Simulation summary

clean W(110), Ti atom (in Cl2Ti; bonded to 2 Cl, and to 4 W of the surface) of the adsorbed product of the step TiCl3* → TiCl2* + Cl* (earlier: TiCl4 dissociates at its bond to Cl), coverage 0.88 per nm² by r²SCAN+rVV10 (remark: the product may have lower forms) => bond length Ti-Cl 2.34 Å, shortest bond length Ti-W (to the surface) 2.63 Å, longest bond length Ti-W (to the surface) 2.96 Å, height above the adsorbate-free surface's top heavy atom 2.1 Å
exit-channel complex of the gas-phase RuH(O)F$_3$ + SiH$_4$ → RuH$_2$(O)F$_2$ + SiH$_3$F ligand exchange, singlet by ωB97X-D3(BJ) (remark: a species has a lower, rearranged form) => entropy at 298 K and 1 bar relative to the separated reactants -116.1 J/(mol K)
As vacancy near the heterointerface of In$_{0.5}$Ga$_{0.5}$P grown pseudomorphically on GaAs(001), 7.7 Å into the GaAs from interface 1, at a site bonded to 4 Ga by TASK (remark: one site in one model; shallow levels aren't counted; the defect moves or rebonds away from this site) => stable charge with the Fermi level at the VBM of GaAs 1 e, stable charge with the Fermi level at the CBM of GaAs -3 e
amorphous In-Ga-Zn oxide (In:Ga:Zn = 2:3:1), hydroxyl's O at interstitial H (charge +1) by LAK ΔSCF on r²SCAN geometries (remark: a learned potential made the glass; some sites aren't minima in HSE06; some sites include a lasting rearrangement of the glass) => scatter (1σ) of the core-level O 1s binding-energy shift (over 34 sites) 0.35 eV
bare 4H-SiC(11-20), C atom (bonded to 3 H and Si; one of 3 alike) of intact adsorbed SiMe3(NMe2), coverage 0.93 per nm² by HSE06 ΔSCF on r²SCAN+rVV10 geometries (remark: not checked against measurements; at best metastable, as a reacted form is lower) => core-level C 1s binding-energy shift (relative to C bonded to 3 H and Si in gaseous SiMe3(NMe2)) 0.26 eV
complex of one nitrogen vacancy and 2 hydrogen atoms near the interface of Si$_3$N$_4$ on the polar surfaces of GaN, 1.4 Å into the GaN from interface 1, the Ga face, (0001), of GaN against Si3N4 by HISS (remark: one site in one model; the passivant doesn't stay bonded at the defect; its depth differs with its charge; not checked against measurements) => binding energy (positive if bound) relative to 2 free H atoms (charge +3 before and after) 7.31 eV, binding energy (positive if bound) relative to 2 free H atoms (charge +2 before and after) 5.62 eV, binding energy (positive if bound) relative to 2 free H atoms (Fermi level at the VBM of GaN) 7.31 eV, binding energy (positive if bound) relative to 2 free H atoms (Fermi level at mid-gap of GaN) 4.97 eV
NbC (niobium monocarbide) (space group Fm$\bar{3}$m), migration of the N interstitial, under 1 bar of N2, as if the solution stayed dilute and no compound formed by RPBE + harmonic transition-state theory on rescaled r²SCAN geometries and vibrations (remark: not checked against measurements; the defect's cell may have distorted, which slightly raises its energy; the barrier differs much at the rougher settings that chose the path) => log10 of the permeability in atoms/(m s) (100 °C) -50.6, log10 of the permeability in atoms/(m s) (400 °C) -20.0, log10 of the permeability in atoms/(m s) (800 °C) -5.7
CH$_3$CH$_2$I on Ru(0001) with 4.9 preadsorbed I atoms per nm², 1.02 nm² cell by r²SCAN+rVV10//rev-vdW-DF2 (remark: the same calculation in rev-vdW-DF2 missed its lab check on clean surfaces) => adsorption energy (negative if bound) -0.88 eV, change in adsorption energy from the clean surface (positive if weaker) 0.76 eV
first transition state in the aqueous cleavage of the Ge-Ge bond of Ge(GeH3)(OH)2-GeH3 (a cluster model of germanium) by F⁻, 1 further explicit water, etchant at 1 mol/L, associative path; at this point: Ge-F forms by B3LYP-D4/C-PCM => Ge-Ge distance (bond to the leaving group) 2.430 Å, magnitude of the imaginary frequency 111 cm-1, Ge-F distance (forming bond) 2.465 Å, angle between the forming bond and the bond to the leaving group 75 degrees
fluorinated ($\bar{1}$11)-oriented slab of monoclinic ZrO$_2$ with 18.0 × 10¹⁴ fluorine atoms per cm², reaction ZrBr3* + F* + HBr(g) → ZrBr4* + HF(g) at a top Zr atom (originally bonded to 6 F; already out on the surface, 6.4 Å from its lattice site), in a rebuilt form of the surface, 1.33 nm² cell by HSE06-D3(BJ)//r²SCAN+rVV10 (remark: not checked against measurements; a state may be metastable; the surface has many rebuilt forms, and lower ones may exist; the surface is metastable, as it has a lower form) => reaction energy of the ligand's uptake 0.30 eV
surface reaction Al(N(CH$_3$)$_2$)2(ads) + Ti(CH$_3$)Cl$_3$(ads) → Al(N(CH$_3$)$_2$)2Cl(ads) + Ti(CH$_3$)Cl$_2$(ads) on Al-terminated Al$_3$Ti(110) by rev-vdW-DF2 (remark: this method missed its lab check) => activation barrier from the separately adsorbed reactants 0.59 eV
hexafluorobutadiene adsorbed on bare GaAs(110), coverage 0.74 per nm², intact by r²SCAN+rVV10 (remark: this method missed its lab check) => adsorption energy (negative if bound) -1.14 eV
IrSi (space group Pnma), Ge on Ir's site by r2SCAN (remark: not checked against measurements) => solution energy (against bulk Ge and bulk Ir) 2.19 eV
NH$_3$-assisted H$_2$O$_2$ oxidation of the Si–H bond in Si(SiH$_3$)$_2$(OH)-H in water (Si cluster model), 3 further explicit waters, etchant at 1 mol/L, its parts already together, an alternative to the lowest path found, one-step oxidation by r²SCAN-D4/SMD//B3LYP-D4 (remark: this method missed its lab check) => Gibbs energy barrier at 25 °C (largest rise from the reactants or any minimum reached first) 47.4 kJ/mol
monoclinic zirconium dioxide, complex formed by Zr-site Mg and an O-site vacancy, charge -2, on the O site with 4 Zr at 2.15 to 2.27 Å, atom: Mg with 6 O at 2.02 to 2.43 Å, part of the defect by r²SCAN ΔSCF (remark: such values missed their lab check, which had only other elements; the frozen core may make Mg's shifts 10 to 20% too large) => core-level Mg 2p binding-energy shift (relative to Mg on Zr's site at charge -2) -0.17 eV, initial-state part of the Mg 2p shift (relative to Mg on Zr's site at charge -2) 0.02 eV, final-state (screening) part of the Mg 2p shift (relative to Mg on Zr's site at charge -2) -0.19 eV
monoclinic HfO2 (space group P21/c), N on O's site next to Sc on Hf's site, in its lowest form at each charge by HSE06 (remark: the supercell may bias an open shell's anisotropy; not checked against measurements) => slope of the formation energy with tensile biaxial strain in the (001) plane (charge +1, Fermi level at the valence band top) -26 meV/%, slope of the formation energy with tensile strain under uniaxial stress along [100] (charge +1, Fermi level at the valence band top) -21 meV/%